{"compound": "La7Lu", "space_group": "Fm-3m", "method": "PBEsol, at 300 K with vibrations", "volume at 300 K with vibrations by PBEsol [Å³ per atom]": 33.38}